Computed values

| formula | space group | theory | ΔE_mix vs. R3 Ga4Al2PSb5 and R3 Ga4Al2PBi5 [meV per atom] |
|---|---|---|---|
| Ga4Al2PBi2Sb3 | P1 | r2SCAN | 2.060 |